DFT results

Si₂Ge₃C [Imm2], shear strain of +1.5% between the [010] and [100] directions; r²SCAN (remark: without LO-TO splitting); maximum zone-center phonon frequency (no LO-TO splitting): 651 cm^-1
Ga₂Mn₂YC [P4/mmm]; HISS (remark: without LO-TO splitting); maximum zone-center phonon frequency (no LO-TO splitting): 533 cm^-1
ordered Mg₀.₂Zn₀.₈S₀.₂Se₀.₈ [I4̄m2], uniaxial [001] strain of +1%; HSE (remark: without LO-TO splitting); maximum zone-center phonon frequency (no LO-TO splitting): 346 cm^-1
Ba4P2IBr [P2/m]; PBEsol+SOC (remark: without LO-TO splitting); maximum zone-center phonon frequency (no LO-TO splitting): 224 cm^-1
ordered Hg₀.₂₅Zn₀.₅Cd₀.₂₅S₀.₂₅Se₀.₇₅ [Cm], (001) biaxial strain, ε = +0.75%; HSE (remark: without LO-TO splitting); maximum zone-center phonon frequency (no LO-TO splitting): 266 cm^-1
ZnPtHfMg [F4̄3m], under an applied pressure of 5 GPa; PBEsol+SOC (remark: without LO-TO splitting); maximum zone-center phonon frequency (no LO-TO splitting): 289 cm^-1
Ba4Pt2ZnCuSb4 [Imm2], -3% uniaxial strain along [001], other dimensions held; PET-OMat-S (machine-learned potential) (remark: without LO-TO splitting); maximum zone-center phonon frequency (no LO-TO splitting): 191 cm^-1
PtHfS₃Se [Cm]; r²SCAN+D3(BJ) (remark: without LO-TO splitting); maximum zone-center phonon frequency (no LO-TO splitting): 333 cm^-1
Ag₂La₂O₅ [C2/m], (100)-plane biaxial strain: -4.5%, cell clamped out of plane; r²SCAN (remark: without LO-TO splitting); maximum zone-center phonon frequency (no LO-TO splitting): 663 cm^-1
ZnSc₂La [P4mm]; HSE (remark: without LO-TO splitting); maximum zone-center phonon frequency (no LO-TO splitting): 198 cm^-1
RhPt5 [C2/m]; PET-MAD-S 1.6 (machine-learned potential) (remark: without LO-TO splitting); maximum zone-center phonon frequency (no LO-TO splitting): 196 cm^-1
Au₂SiTe₃ [Cmc2₁]; HSE06+D3 (remark: without LO-TO splitting); maximum zone-center phonon frequency (no LO-TO splitting): 385 cm^-1